Calculated properties

With HSE06 on r2SCAN geometries, we obtain for an O atom (bonded to 2 In and 1 Ga; 3.84 Å from the defect) at interstitial H (charge -1; as a hydroxyl; nearest metals Ga at 2.4 Å, Ga at 2.5 Å, In at 2.6 Å, Zn at 3.0 Å and In at 3.1 Å) in a-In–Ga–Zn–O with cation ratio In:Ga:Zn = 5:1:3 (remark: such values missed their lab check; a learned potential made the glass; it may ionize in a larger cell; metals trap two of the electrons, and in HSE06 such forms are almost never as stable as charge +1; includes a lasting rearrangement of the glass) a quadrupole coupling C_Q of ¹⁷O of 5.54 MHz.

Calculations on an O atom (bonded to 3 In; 2.94 Å from the defect) at an O vacancy (charge 0; the missing O was bonded to 4 In; nearest metals In at 2.0 Å, In at 2.0 Å, In at 2.4 Å, In at 2.7 Å and In at 4.0 Å) in amorphous In2O3 with LAK on r2SCAN geometries (remark: such values missed their lab check; a learned potential made the glass; it may ionize in a larger cell) yield a quadrupole coupling C_Q of ¹⁷O of 5.63 MHz.

With DFT (r2SCAN), we obtain for an O atom (bonded to 2 Ga and 2 Zn; to 2 Ga and 1 Zn without the defect; 3.44 Å from the defect) at interstitial H (charge -1; as a hydroxyl; nearest metals Zn at 2.3 Å, Zn at 2.4 Å, Ga at 2.6 Å, Ga at 2.6 Å and Ga at 2.9 Å) in non-crystalline Ga-Zn oxide of metal composition Ga:Zn = 1:2 (remark: such values missed their lab check; a learned potential made the glass; metals trap two of the electrons, and in HSE06 such forms are almost never as stable as charge +1) a quadrupole coupling C_Q of ¹⁷O of 3.50 MHz and a field-gradient asymmetry η of 0.39.

Calculations on an O atom (bonded to 2 In, 1 Ga and 1 Zn at 1.89 to 2.29 Å) in amorphous InGaZnO4 (cooled at 270 K/ps) (defect-free, quenched sample 3) with r2SCAN with semicore states (remark: such values missed their lab check; a learned potential made the glass; the sign means little, as η is near 1) yield a quadrupole coupling C_Q of ¹⁷O of 2.25 MHz.

With DFT (r2SCAN), we obtain for an O atom (bonded to 3 In and 1 Zn; 3.91 Å from the defect) at an O vacancy holding one H (charge -1; as H on metal; the missing O was bonded to 2 In and 1 Ga; nearest metals In at 1.7 Å, In at 1.8 Å, In at 2.1 Å, In at 3.0 Å and In at 3.6 Å) in a-In–Ga–Zn–O with cation ratio In:Ga:Zn = 4:1:1 (remark: such values missed their lab check; a learned potential made the glass; it may ionize in a larger cell; metals trap two of the electrons, and in HSE06 such forms are almost never as stable as charge +1) a quadrupole coupling C_Q of ¹⁷O of 2.42 MHz and a field-gradient asymmetry η of 0.85.

Calculations on an O atom (bonded to 3 Ga; 3.16 Å from the defect) at an O vacancy holding two H (charge +2; as one H on metal and a hydroxyl; the missing O was bonded to 3 Ga; nearest metals Ga at 1.8 Å, Ga at 1.9 Å, Ga at 2.2 Å, Ga at 2.8 Å and Ga at 2.9 Å) in amorphous Ga2O3 with HSE06 on r2SCAN geometries (remark: such values missed their lab check; a learned potential made the glass) yield a quadrupole coupling C_Q of ¹⁷O of 5.10 MHz.

Calculations on an O atom (bonded to 3 In and 1 Ga; 3.36 Å from the defect) at an O vacancy (charge 0; the missing O was bonded to 3 In and 1 Zn; nearest metals Zn at 1.8 Å, In at 1.9 Å, In at 2.1 Å, In at 2.2 Å and In at 3.6 Å) in a-In–Ga–Zn–O with cation ratio In:Ga:Zn = 2:1:1 with DFT (r2SCAN) (remark: such values missed their lab check; a learned potential made the glass; includes a lasting rearrangement of the glass) yield a quadrupole coupling C_Q of ¹⁷O of -2.77 MHz and a field-gradient asymmetry η of 0.59.

With HSE06 on r2SCAN geometries, we obtain for an O atom (bonded to 4 In; 3.38 Å from the defect) at interstitial H (charge +1; as a hydroxyl; nearest metals In at 2.6 Å, Zn at 2.6 Å, In at 2.7 Å, In at 2.9 Å and In at 3.0 Å) in non-crystalline In-Zn oxide of metal composition In:Zn = 1:1 (remark: such values missed their lab check; a learned potential made the glass; includes a lasting rearrangement of the glass) a quadrupole coupling C_Q of ¹⁷O of -2.87 MHz.

Calculations on an O atom (bonded to 2 In and 2 Zn at 1.95 to 2.27 Å) in non-crystalline In-Zn oxide of metal composition In:Zn = 1:3 (sample 1, generated by quenching, no defect introduced) with LAK on r2SCAN geometries (remark: such values missed their lab check; a learned potential made the glass) yield a quadrupole coupling C_Q of ¹⁷O of -2.37 MHz.

Calculations on an O atom (bonded to 3 In and 1 Zn at 2.11 to 2.16 Å) in amorphous In-Ga-Zn oxide (In:Ga:Zn = 10:1:1) (defect-free, quenched sample 1) with LAK on r2SCAN geometries (remark: such values missed their lab check; a learned potential made the glass) yield a quadrupole coupling C_Q of ¹⁷O of 1.59 MHz.

With LAK on r2SCAN geometries, we obtain for an O atom (bonded to 1 Ga and 2 Zn; 2.68 Å from the defect) at interstitial H (charge -1; as H on metal; nearest metals Ga at 1.6 Å, Zn at 2.5 Å, Ga at 2.7 Å, In at 2.9 Å and In at 3.3 Å) in a-In–Ga–Zn–O with cation ratio In:Ga:Zn = 1:4:1 (remark: such values missed their lab check; a learned potential made the glass; usually not the lowest form at this charge) a quadrupole coupling C_Q of ¹⁷O of 5.03 MHz.

With r2SCAN with semicore states, we obtain for an O atom (bonded to 2 In and 1 Ga at 1.84 to 2.19 Å) in non-crystalline In-Ga oxide of metal composition In:Ga = 1:2 (sample 2, generated by quenching, no defect introduced) (remark: such values missed their lab check; a learned potential made the glass) a quadrupole coupling C_Q of ¹⁷O of 4.90 MHz.